First-principles data

- an extra Li atom in amorphous SiO2, charge +1, mean over cells: HSE06 on r2SCAN geometries (remark: the same calculation in r2SCAN missed its lab check; a learned potential made the glass) diffusion barrier for 10 Å of travel starting at the global-minimum site 0.61 eV
- isolated neutral Sc–La atom pair, lowest-lying state found, measured from the free-atom dissociation limit: scalar-relativistic MP2 (remark: not checked against measurements) interaction energy at a separation of 1.8 Å 5.285 eV, interaction energy at a separation of 2 Å 0.815 eV, interaction energy at a separation of 2.2 Å -0.860 eV, interaction energy at a separation of 2.4 Å -0.804 eV
- the gas-phase reaction WOBr4 → WBr4 + O: PBE0-D3(BJ) r(W-O), leaving ligand, reactant geometry 1.661 Å, total Wiberg-Mayer bond order to the dissociating ligand 1.99, relaxed bond force constant k_relaxed for the bond that dissociates 1012 N/m, q_Bader(LG), reactant (LG = leaving group) -0.74 e, vertical electronic dissociation energy (unrelaxed fragments) 734 kJ/mol
- NiAs-type SnIr (space group P63/mmc), after r2SCAN structural relaxation: HSE06 ⟨vF⟩ 10.9 ×10⁵ m/s
- amorphous phosphosilicate with a 1:8 phosphorus-to-silicon atom ratio (represented by Si32P4O74), reaction P=O + HF → P(F)-OH of one molecule with one P=O bond, at one 1.46 Å bond picked for a low transition state, with the attacked P bonded to 4 O, and the double bond's O to 1 P, with the molecule beside it, before it reacts: r2SCAN+rVV10 (remark: the glass is a bond-switching model) distance from the attacked P to the double bond's O 1.47 Å, P–F distance (attacked atom to the molecule's F) 3.35 Å, r(F_mol···H_transferred) 0.97 Å, distance from the double bond's O to the transferred H 1.57 Å
- hexagonal InRhY (space group P-62m), after r2SCAN structural relaxation: LAK + Boltzmann transport with a constant mean free path (remark: the same calculation in r2SCAN missed its lab check; so anisotropic that a polycrystal's value can lie far from the mean) apparent charge-carrier density from the modulus of the mean Hall constant at 295 K 3.94 ×10²² cm⁻³, Hall mobility at 295 K normalized to a 1 nm mean free path 0.839 cm²/(V s)
- the reaction AlCl* → Al* + Cl* on Mo(110): rev-vdW-DF2 (remark: this method missed its lab check) reaction barrier measured from the adsorbed reactant 0.27 eV, transition-state energy relative to the gas-phase reactant -2.44 eV
- gas-phase reaction Ru(allyl)2 → Ru(allyl) + allyl: a collision-limit estimate on r2SCAN-D4//PBE0-D3(BJ) (remark: not checked against measurements; a ground state's spin is unsure) log10 k∞ (s⁻¹), upper bound, 200 °C -14.1, log10 k∞ (s⁻¹), upper bound, 300 °C -8.2, log10 k∞ (s⁻¹), upper bound, 400 °C -4.1
- 2×1-reconstructed (100) face of silicon with one hydrogen atom chemisorbed on every dimer atom, band of the rock of CH3 bonded to Si (mixed with the antisymmetric Si-C stretch of CH3 bonded to Si; the 2nd highest in wavenumber of 3 such; 2 modes per cell) at the reacting site after the step Si-H* + SiMe3Cl → Si-SiMe3* + HCl, slab model with a cell area of 1.2 nm²: r2SCAN+rVV10 (remark: the product may have lower forms) contribution of the assigned motion to the band 57 %
- gas-phase dissociative electron attachment e⁻ + SbH2(NHMe) → SbH2 + NHMe⁻: ωB97M-V//ωB97X-D3(BJ) (remark: not checked against measurements) 0 K thermochemical threshold energy 1.89 eV
- Si adatom on Ta2Si(211) (CuAl2 prototype, Si-terminated), unreconstructed: RPBE (remark: the same calculation in r2SCAN missed its lab check on pure metals' adatoms; another, rearranged cut of this plane is lower; this ideal face wouldn't be stable in equilibrium) migration barrier parallel to [-111] 1.19 eV, diffusion barrier Em perpendicular to [-111] 1.87 eV
- gaseous AlBr3(py), name: tribromo(pyridine)aluminium: ωB97M-V//ωB97X-D3(BJ) Br 4p character of the orbital vacated on vertical ionization 100 %, rms radius of the orbital vacated by ionization without geometry relaxation 2.5 Å